DFT results

gaseous WOCl4(SMe2) / PBE0-D3(BJ) / permanent dipole moment 4.50 D / HOMO eigenvalue -7.71 eV / calculated HOMO–LUMO gap 3.27 eV / ZPE correction to the electronic energy 227.4 kJ mol⁻¹ / S⦵(298 K) 506 J/(mol K) / harmonic wavenumber of the strongest infrared band 366 cm-1
gaseous RuH(CH3)CpI(CO) / ωB97X-D3(BJ) / permanent dipole moment 5.88 D